- BaPbI (space group No. 166), +1% uniaxial deformation along [11-20]: rVV10 energy relative to the unstrained cell 0.265 meV/atom, uniaxial stress, positive in tension 0.192 GPa
- indium monotelluride (space group No. 166), biaxially strained by -0.8% in the (0001) plane: r2SCAN+D3(BJ) energy relative to the unstrained cell 0.991 meV/atom, mean in-plane stress, positive in tension -0.540 GPa
- SnSi3 (space group No. 160), biaxially strained by +1.6% in the (0001) plane, cell otherwise fixed: GFN1-xTB (tight binding) energy relative to the unstrained cell 6.017 meV/atom, mean in-plane stress, positive in tension 2.410 GPa
- BaCa2P2 (space group No. 164), -1.5% uniaxial deformation along [11-20]: PBEsol energy relative to the unstrained cell 1.095 meV/atom, uniaxial stress, positive in tension -0.781 GPa
- InAl4P5 (space group No. 44), sheared by +2.25% between the [100] and [001] axes: PBEsol energy relative to the unstrained cell 1.871 meV/atom, shear stress 1.250 GPa
- cesium nitrate (space group No. 59), biaxially strained by -1% in the (100) plane: PET-MAD-S 1.6 (machine-learned potential) energy relative to the unstrained cell 0.620 meV/atom, mean in-plane stress, positive in tension -0.579 GPa
- SnSi2Ge3 (space group I-4m2), +2% uniaxial strain along [001], other dimensions held: r2SCAN-L energy relative to the unstrained cell 1.048 meV/atom, uniaxial stress, positive in tension 2.359 GPa
- RuCoNiAl3 (space group No. 99), biaxially strained by -1% in the (110) plane: MACE-MPA-0 (machine-learned potential) energy relative to the unstrained cell 2.986 meV/atom, mean in-plane stress, positive in tension -3.929 GPa
- diamond (carbon), biaxially strained by -2.4% in the (110) plane: LDA energy relative to the unstrained cell 27.55 meV/atom, mean in-plane stress, positive in tension -34.28 GPa
- AgP2 (space group P21/c), -1% biaxial strain in the (100) plane: r2SCAN energy relative to the unstrained cell 1.646 meV/atom, mean in-plane stress, positive in tension -1.409 GPa
- magnesium orthosilicate (space group No. 227), biaxially strained by +3% in the (110) plane, cell otherwise fixed: SCAN+rVV10 energy relative to the unstrained cell 23.23 meV/atom, mean in-plane stress, positive in tension 12.97 GPa
- InGaAlN3 (space group P3m1), -2% biaxial strain in the (11-20) plane: PBEsol energy relative to the unstrained cell 11.26 meV/atom, mean in-plane stress, positive in tension -7.210 GPa